## a-InGaZnO (In:Ga:Zn = 1:1:2), O atom (bonded to 4 Zn; 2.90 Å from the defect) at an O vacancy holding one H (charge -1; as H on metal; the missing O was bonded to 1 In, 1 Ga and 2 Zn; nearest metals In at 2.0 Å, Zn at 2.0 Å, Zn at 2.1 Å, Ga at 2.2 Å and Zn at 3.4 Å)
HSE06 on r²SCAN geometries results
remark: such values missed their lab check; a learned potential made the glass; metals trap two of the electrons, and in HSE06 such forms are almost never as stable as charge +1
¹⁷O quadrupolar coupling constant C_Q: 2.78 MHz

## a-InGaZnO (In:Ga:Zn = 2:3:1), O atom (bonded to 1 In, 1 Ga and 1 Zn; 3.39 Å from the defect) at an O vacancy (charge 0; the missing O was bonded to 3 In; nearest metals In at 1.8 Å, In at 2.0 Å, In at 2.5 Å, Zn at 3.4 Å and Ga at 3.5 Å)
LAK on r²SCAN geometries results
remark: such values missed their lab check; a learned potential made the glass
¹⁷O quadrupolar coupling constant C_Q: 3.38 MHz

## amorphous In-Ga-Zn oxide (In:Ga:Zn = 1:3:2), O atom (bonded to 2 In and 1 Ga; 2.73 Å from the defect) at an O vacancy (charge 0; the missing O was bonded to 2 Ga and 1 Zn; nearest metals Ga at 1.5 Å, Ga at 1.5 Å, Zn at 2.0 Å, Ga at 2.9 Å and Zn at 3.5 Å)
LAK on r²SCAN geometries results
remark: such values missed their lab check; a learned potential made the glass
¹⁷O quadrupolar coupling constant C_Q: 3.88 MHz

## amorphous In2O3, O atom (bonded to 4 In; to 3 In without the defect; 2.72 Å from the defect) at an O vacancy with one H 3.3 Å away (charge -1; as H on metal; the missing O was bonded to 3 In; the metals nearest to the vacant site are In at 1.4 Å, In at 1.9 Å, In at 2.3 Å, In at 3.1 Å and In at 3.8 Å)
HSE06 on r²SCAN geometries results
remark: such values missed their lab check; a learned potential made the glass; metals trap two of the electrons, and in HSE06 such forms are almost never as stable as charge +1
¹⁷O quadrupolar coupling constant C_Q: 3.92 MHz

## amorphous In-Ga-Zn oxide (In:Ga:Zn = 5:1:6), O atom (bonded to 1 In, 1 Ga and 2 Zn; 3.99 Å from the defect) at interstitial H (charge -1; as a hydroxyl; nearest metals Zn at 2.2 Å, Zn at 2.4 Å, In at 2.5 Å, Zn at 2.7 Å and In at 2.7 Å)
LAK on r²SCAN geometries results
remark: such values missed their lab check; a learned potential made the glass; it may ionize in a larger cell; metals trap two of the electrons, and in HSE06 such forms are almost never as stable as charge +1
¹⁷O quadrupolar coupling constant C_Q: -1.81 MHz

## amorphous oxide of In and Ga in the atomic ratio 1:2, O atom (bonded to 3 Ga; 3.84 Å from the defect) at an O vacancy holding two H (charge +2; as one H on metal and a hydroxyl; the missing O was bonded to 2 Ga; nearest metals Ga at 1.8 Å, Ga at 2.0 Å, Ga at 2.7 Å, In at 3.3 Å and In at 3.5 Å)
HSE06 on r²SCAN geometries results
remark: such values missed their lab check; a learned potential made the glass
¹⁷O quadrupolar coupling constant C_Q: 4.98 MHz

## amorphous In-Ga-Zn oxide (In:Ga:Zn = 1:4:1), O atom (bonded to 1 Ga and 2 Zn; to 2 Ga and 2 Zn without the defect; 2.79 Å from the defect) at interstitial H (charge -1; as a hydroxyl; nearest metals Ga at 2.3 Å, Ga at 2.5 Å, Ga at 2.5 Å, Ga at 2.9 Å and In at 3.3 Å)
HSE06 on r²SCAN geometries results
remark: such values missed their lab check; a learned potential made the glass; metals trap two of the electrons, and in HSE06 such forms are almost never as stable as charge +1; includes a lasting rearrangement of the glass
¹⁷O quadrupolar coupling constant C_Q: 4.98 MHz

## a-InGaZnO (In:Ga:Zn = 5:1:3), O atom (bonded to 2 In and 2 Zn; 3.82 Å from the defect) at an O vacancy holding one H (charge -1; as H on metal; the missing O was bonded to 2 In and 2 Zn; nearest metals In at 1.7 Å, In at 2.0 Å, Zn at 2.3 Å, Zn at 2.9 Å and Ga at 3.6 Å)
DFT (r2SCAN) results
remark: such values missed their lab check; a learned potential made the glass; it may ionize in a larger cell; metals trap two of the electrons, and in HSE06 such forms are almost never as stable as charge +1
¹⁷O quadrupolar coupling constant C_Q: -1.99 MHz
quadrupole asymmetry parameter η: 0.69

## amorphous oxide of In and Ga in the atomic ratio 2:1, O atom (bonded to 1 In and 2 Ga; 3.91 Å from the defect) at interstitial H (charge -1; as H on metal; nearest metals Ga at 1.6 Å, In at 2.1 Å, In at 2.6 Å, In at 3.2 Å and In at 3.5 Å)
LAK on r²SCAN geometries results
remark: such values missed their lab check; a learned potential made the glass; usually not the lowest form at this charge
¹⁷O quadrupolar coupling constant C_Q: 3.45 MHz

## amorphous oxide of Ga and Zn in the atomic ratio 1:1, O atom (bonded to 2 Ga and 1 Zn; 3.13 Å from the defect) at interstitial H (charge +1; as a hydroxyl; nearest metals Ga at 2.4 Å, Zn at 2.5 Å, Ga at 2.6 Å, Zn at 3.1 Å and Zn at 3.1 Å)
DFT (r2SCAN) results
remark: such values missed their lab check; a learned potential made the glass; includes a lasting rearrangement of the glass
¹⁷O quadrupolar coupling constant C_Q: 5.13 MHz
quadrupole asymmetry parameter η: 0.73

## low-density a-InGaZnO$_4$ model with ρ = 5.53 g·cm⁻³, O atom (bonded to 1 In, 1 Ga and 1 Zn; 3.70 Å from the defect) at an O vacancy holding one H (charge -1; as H on metal; the missing O was bonded to 3 In and 1 Zn; nearest metals Zn at 2.1 Å, In at 2.3 Å, In at 2.5 Å, In at 2.5 Å and In at 2.8 Å)
HSE06 on r²SCAN geometries results
remark: such values missed their lab check; a learned potential made the glass; it may ionize in a larger cell; metals trap two of the electrons, and in HSE06 such forms are almost never as stable as charge +1
¹⁷O quadrupolar coupling constant C_Q: 5.68 MHz

## a-InGaZnO (In:Ga:Zn = 2:1:1), O atom (bonded to 3 In and 1 Ga; 3.22 Å from the defect) at an O vacancy (charge 0; the missing O was bonded to 3 In and 1 Zn; nearest metals In at 1.8 Å, Zn at 2.1 Å, In at 2.3 Å, In at 2.3 Å and Ga at 3.3 Å)
HSE06 on r²SCAN geometries results
remark: such values missed their lab check; a learned potential made the glass
¹⁷O quadrupolar coupling constant C_Q: -1.66 MHz